First-principles data

crystal	case	method	remark	d(Ta–O) between the attacked and leaving atoms [Å]	separation between the Ta under attack and the incoming molecule's Cl [Å]	Cl–H distance (Cl from the molecule, H the transferred atom) [Å]	distance d(O–H) between the leaving and transferred atoms [Å]
amorphous-phase Ta2O5	reaction Ta-O + HCl → Ta-Cl + H-O of one molecule with one Ta-O bond, at one 1.92 Å bond picked for a low product, with the attacked Ta bonded to 5 O, and the leaving O to 2 Ta at an angle of 132° to the bond, in the product	r²SCAN+rVV10	a learned potential made the glass; other bonds change too; the molecule splits at another bond first; the attacked bond doesn't fully break	2.11	3.05	2.67	0.99